Simulation summary

- a-In–Ga–Zn–O with cation ratio In:Ga:Zn = 5:1:6, In atom (bonded to 5 O at 2.06 to 2.23 Å), defect-free, melt-quenched sample 7: HSE06 on r2SCAN geometries (remark: such values missed their lab check, which had only other elements; a learned potential made the glass) ¹¹⁵In nuclear quadrupole coupling constant (C_Q) -153 MHz
- a-In–Ga–Zn–O with cation ratio In:Ga:Zn = 3:1:1, In atom (bonded to 6 O; 3.98 Å from the defect) at an O vacancy holding two H (charge +2; as one H on metal and a hydroxyl; the missing O was bonded to 2 In and 1 Ga; nearest metals Ga at 1.7 Å, In at 2.3 Å, In at 2.9 Å, In at 3.3 Å and Zn at 3.4 Å): HSE06 on r2SCAN geometries (remark: such values missed their lab check, which had only other elements; a learned potential made the glass; includes a lasting rearrangement of the glass) ¹¹⁵In nuclear quadrupole coupling constant (C_Q) 185 MHz
- amorphous In-Zn-O with In:Zn = 1:5, In atom (bonded to 6 O; to 5 O without the defect; 3.50 Å from the defect) at interstitial H (charge -1; as a hydroxyl; nearest metals Zn at 2.4 Å, Zn at 2.6 Å, Zn at 2.7 Å, Zn at 2.9 Å and Zn at 3.0 Å): HSE06 on r2SCAN geometries (remark: such values missed their lab check, which had only other elements; a learned potential made the glass; it may ionize in a larger cell; metals trap two of the electrons, and in HSE06 such forms are almost never as stable as charge +1; the sign means little, as η is near 1) ¹¹⁵In nuclear quadrupole coupling constant (C_Q) 206 MHz
- amorphous In-Ga-O with In:Ga = 1:1, In atom (bonded to 5 O; to 6 O without the defect; 2.51 Å from the defect) at an O vacancy (charge +2; the missing O was bonded to 2 In and 2 Ga; nearest metals Ga at 2.0 Å, Ga at 2.1 Å, In at 2.4 Å, In at 2.5 Å and Ga at 3.2 Å): LAK on r2SCAN geometries (remark: such values missed their lab check, which had only other elements; a learned potential made the glass) ¹¹⁵In nuclear quadrupole coupling constant (C_Q) 150 MHz
- amorphous In-Zn oxide (In:Zn = 2:1), In atom (bonded to 5 O; to 6 O without the defect; 2.43 Å from the defect) at an O vacancy holding two H (charge 0; as two H on metals; the missing O was bonded to 4 In; nearest metals In at 1.9 Å, In at 2.1 Å, In at 2.4 Å, In at 2.6 Å and In at 3.4 Å): HSE06 on r2SCAN geometries (remark: such values missed their lab check, which had only other elements; a learned potential made the glass) ¹¹⁵In nuclear quadrupole coupling constant (C_Q) 272 MHz
- amorphous In-Ga-O with In:Ga = 1:2, In atom (bonded to 5 O; to 6 O without the defect; 2.90 Å from the defect) at interstitial H (charge -1; as a hydroxyl; nearest metals Ga at 2.5 Å, In at 2.6 Å, Ga at 2.8 Å, In at 2.9 Å and Ga at 2.9 Å): r2SCAN (remark: such values missed their lab check, which had only other elements; a learned potential made the glass; metals trap two of the electrons, and in HSE06 such forms are almost never as stable as charge +1; includes a lasting rearrangement of the glass) ¹¹⁵In nuclear quadrupole coupling constant (C_Q) 162 MHz, EFG tensor asymmetry 0.71
- amorphous In-Zn oxide (In:Zn = 1:2), In atom (bonded to 4 O; 3.42 Å from the defect) at interstitial H (charge -1; as H on metal; nearest metals Zn at 1.6 Å, In at 2.2 Å, Zn at 2.4 Å, In at 3.1 Å and Zn at 3.1 Å): r2SCAN (remark: such values missed their lab check, which had only other elements; a learned potential made the glass; usually not the lowest form at this charge) ¹¹⁵In nuclear quadrupole coupling constant (C_Q) -174 MHz, EFG tensor asymmetry 0.58
- amorphous InGaZnO4 of low density (5.24 g/cm³), In atom (bonded to 4 O; 3.17 Å from the defect) at an O vacancy with one H 3.1 Å away (charge -1; as H on metal; the missing O was bonded to 1 In, 2 Ga and 1 Zn; the metals nearest to the vacant site are Zn at 1.6 Å, In at 2.0 Å, Ga at 2.3 Å, In at 3.2 Å and Ga at 3.4 Å): LAK on r2SCAN geometries (remark: such values missed their lab check, which had only other elements; a learned potential made the glass; it may ionize in a larger cell; metals trap two of the electrons, and in HSE06 such forms are almost never as stable as charge +1) ¹¹⁵In nuclear quadrupole coupling constant (C_Q) 238 MHz
- amorphous In-Ga-Zn oxide (In:Ga:Zn = 2:3:1), In atom (bonded to 6 O; to 5 O without the defect; 3.54 Å from the defect) at an O vacancy (charge 0; the missing O was bonded to 2 In, 1 Ga and 1 Zn; nearest metals Zn at 1.6 Å, Ga at 1.7 Å, In at 2.4 Å, In at 2.6 Å and In at 3.5 Å): LAK on r2SCAN geometries (remark: such values missed their lab check, which had only other elements; a learned potential made the glass; the sign means little, as η is near 1) ¹¹⁵In nuclear quadrupole coupling constant (C_Q) 255 MHz
- amorphous In-Zn-O with In:Zn = 1:1, In atom (bonded to 5 O; 2.63 Å from the defect) at interstitial H (charge +1; as a hydroxyl; nearest metals Zn at 2.5 Å, In at 2.6 Å, In at 2.6 Å, In at 2.7 Å and In at 3.1 Å): HSE06 on r2SCAN geometries (remark: such values missed their lab check, which had only other elements; a learned potential made the glass; includes a lasting rearrangement of the glass) ¹¹⁵In nuclear quadrupole coupling constant (C_Q) 311 MHz
- amorphous In-Ga oxide (In:Ga = 3:1), In atom (bonded to 6 O at 2.02 to 2.38 Å), defect-free, quenched sample 8: r2SCAN (remark: such values missed their lab check, which had only other elements; a learned potential made the glass) ¹¹⁵In nuclear quadrupole coupling constant (C_Q) -324 MHz, EFG tensor asymmetry 0.76
- a-In–Ga–Zn–O with cation ratio In:Ga:Zn = 5:1:3, In atom (bonded to 5 O; 3.82 Å from the defect) at an O vacancy holding two H (charge +2; as one H on metal and a hydroxyl; the missing O was bonded to 2 In and 2 Zn; nearest metals In at 1.9 Å, Zn at 2.1 Å, Zn at 2.2 Å, In at 2.6 Å and Zn at 3.7 Å): r2SCAN (remark: such values missed their lab check, which had only other elements; a learned potential made the glass) ¹¹⁵In nuclear quadrupole coupling constant (C_Q) 245 MHz, EFG tensor asymmetry 0.70
- non-crystalline In₂O₃, In atom (bonded to 6 O; 2.94 Å from the defect) at interstitial H (charge -1; as H on metal; nearest metals In at 1.7 Å, In at 2.2 Å, In at 2.6 Å, In at 2.8 Å and In at 2.9 Å): r2SCAN (remark: such values missed their lab check, which had only other elements; a learned potential made the glass; usually not the lowest form at this charge) ¹¹⁵In nuclear quadrupole coupling constant (C_Q) -130 MHz, EFG tensor asymmetry 0.89
- amorphous In-Ga oxide (In:Ga = 2:1), In atom (bonded to 6 O and 1 H; to 7 O without the defect; 2.31 Å from the defect) at an O vacancy with one H 4.1 Å away (charge -1; as H on metal; the missing O was bonded to 1 In and 2 Ga; the metals nearest to the vacant site are In at 1.6 Å, In at 1.6 Å, In at 2.9 Å, In at 3.2 Å and Ga at 3.5 Å): HSE06 on r2SCAN geometries (remark: such values missed their lab check, which had only other elements; a learned potential made the glass; metals trap two of the electrons, and in HSE06 such forms are almost never as stable as charge +1) ¹¹⁵In nuclear quadrupole coupling constant (C_Q) 204 MHz
- a-In–Ga–Zn–O with cation ratio In:Ga:Zn = 1:2:1, In atom (bonded to 6 O at 2.10 to 2.35 Å), defect-free, melt-quenched sample 5: r2SCAN (remark: such values missed their lab check, which had only other elements; a learned potential made the glass) ¹¹⁵In nuclear quadrupole coupling constant (C_Q) -200 MHz, EFG tensor asymmetry 0.64
- amorphous In-Ga-Zn oxide (In:Ga:Zn = 1:4:1), In atom (bonded to 6 O at 2.08 to 2.44 Å), defect-free, quenched sample 7: HSE06 on r2SCAN geometries (remark: such values missed their lab check, which had only other elements; a learned potential made the glass; the sign means little, as η is near 1) ¹¹⁵In nuclear quadrupole coupling constant (C_Q) -285 MHz
- amorphous In-Ga oxide (In:Ga = 1:5), In atom (bonded to 5 O; to 6 O without the defect; 2.18 Å from the defect) at an O vacancy (charge +2; the missing O was bonded to 1 In and 2 Ga; nearest metals Ga at 1.9 Å, In at 2.2 Å, Ga at 2.3 Å, Ga at 3.2 Å and Ga at 3.3 Å): LAK on r2SCAN geometries (remark: such values missed their lab check, which had only other elements; a learned potential made the glass) ¹¹⁵In nuclear quadrupole coupling constant (C_Q) -135 MHz
- a-In–Ga–Zn–O with cation ratio In:Ga:Zn = 3:2:1, In atom (bonded to 6 O; 3.78 Å from the defect) at interstitial H (charge +1; as a hydroxyl; nearest metals In at 2.5 Å, Zn at 2.5 Å, Zn at 2.8 Å, In at 2.9 Å and In at 3.0 Å): LAK on r2SCAN geometries (remark: such values missed their lab check, which had only other elements; a learned potential made the glass) ¹¹⁵In nuclear quadrupole coupling constant (C_Q) 159 MHz
- amorphous In-Ga-Zn oxide (In:Ga:Zn = 10:1:1), In atom (bonded to 5 O; to 6 O without the defect; 2.53 Å from the defect) at an O vacancy (charge +2; the missing O was bonded to 4 In; nearest metals In at 2.3 Å, In at 2.5 Å, In at 2.5 Å, In at 3.1 Å and In at 3.6 Å): HSE06 on r2SCAN geometries (remark: such values missed their lab check, which had only other elements; a learned potential made the glass; the sign means little, as η is near 1) ¹¹⁵In nuclear quadrupole coupling constant (C_Q) -214 MHz
- amorphous In-Ga-Zn oxide (In:Ga:Zn = 4:1:1), In atom (with a share of the trapped electrons; neighbours O at 2.09, 2.11 and 2.15 Å; nearest metal In at 2.85 Å; 3.78 Å from the defect) at interstitial H (charge -1; as a hydroxyl; nearest metals Ga at 2.4 Å, In at 2.7 Å, In at 2.7 Å, In at 2.9 Å and In at 3.1 Å): r2SCAN (remark: such values missed their lab check, which had only other elements; a learned potential made the glass; metals trap two of the electrons, and in HSE06 such forms are almost never as stable as charge +1; includes a lasting rearrangement of the glass; the sign means little, as η is near 1) ¹¹⁵In nuclear quadrupole coupling constant (C_Q) -197 MHz, EFG tensor asymmetry 0.91
- amorphous In-Zn-O with In:Zn = 5:1, In atom (bonded to 6 O at 2.11 to 2.38 Å), defect-free, melt-quenched sample 7: r2SCAN (remark: such values missed their lab check, which had only other elements; a learned potential made the glass) ¹¹⁵In nuclear quadrupole coupling constant (C_Q) -218 MHz, EFG tensor asymmetry 0.24
- a-In–Ga–Zn–O with cation ratio In:Ga:Zn = 2:1:3, In atom (bonded to 6 O at 2.09 to 2.36 Å), defect-free, melt-quenched sample 5: HSE06 on r2SCAN geometries (remark: such values missed their lab check, which had only other elements; a learned potential made the glass) ¹¹⁵In nuclear quadrupole coupling constant (C_Q) -219 MHz
- a-In–Ga–Zn–O with cation ratio In:Ga:Zn = 2:1:2, In atom (neighbours O at 2.04, 2.06, 2.18, 2.19 and 2.22 Å; nearest metal Zn at 3.12 Å; 2.68 Å from the defect) at interstitial H (charge +1; as a hydroxyl; nearest metals Zn at 2.5 Å, In at 2.7 Å, Zn at 2.7 Å, In at 2.8 Å and In at 3.5 Å): LAK on r2SCAN geometries (remark: such values missed their lab check, which had only other elements; a learned potential made the glass; includes a lasting rearrangement of the glass) ¹¹⁵In nuclear quadrupole coupling constant (C_Q) -221 MHz, EFG tensor asymmetry 0.27